Simulation summary

When H_i in amorphous InGaZnO4 with a low mass density of 5.24 g/cm³ is calculated with HSE (remark: a learned potential made the glass; the activation energy is too high, to judge by measurements), the standard deviation over samples of the long-range migration barrier from the deepest site (charge +1) is 0.15 eV.